1. PrNdSb2 (R-3m): rev-vdW-DF2 density ρ 6.77 g/cc, energy above the convex hull of competing phases 0 meV per atom, Fermi-level density of states 0.15 per eV per atom
2. Dion–Jacobson RbLaNb2O7 (Imma): r²SCAN+rVV10 theoretical electronic band gap 2.42 eV
3. Cu2CdGeSeS3 (Cm): strained cells' levels (r²SCAN, without spin-orbit coupling) electron deformation potential 5.8 eV
4. As8S3 (R-3m): r²SCAN+D4, with independent particles extinction coefficient κ of the film at a wavelength of 193 nm 2.25, film n at 193 nm 0.96